Calculated properties

Compound, System, Functional, Remark, Result
4H-carborundum, "point defect Mo_i, 4H polytype, charge +1, spin 1/2, about C3v symmetry, nucleus: C with 4 Si at 1.88 to 1.99 Å and 1 Mo at 2.31 Å, 2.31 Å from the atom with the most spin, mean of 3 alike", HSE06, -, isotropic ¹³C hyperfine coupling constant -5.36 MHz; ¹³C anisotropic hyperfine parameter b (A∥ = a + 2b) 0.37 MHz; site spin magnetisation (Voronoi-cell integration) 0.006 electrons; atomic s spin population ρs (PAW sphere) -0.001 electrons; local p-channel spin population (PAW-sphere projection) -0.004 electrons
diamond (carbon), "B_C–B_C center, charge -1, spin 1/2, about D3d symmetry, nucleus: C with 3 C at 1.53 to 1.54 Å and 1 B at 1.56 Å, 1.56 Å from the atom with the most spin, mean of 6 alike", r²SCAN on HSE06 geometries, in a test radical the isotropic part was over 25% off the all-electron value, isotropic ¹³C hyperfine coupling constant 3.96 MHz; ¹³C anisotropic hyperfine parameter b (A∥ = a + 2b) 3.28 MHz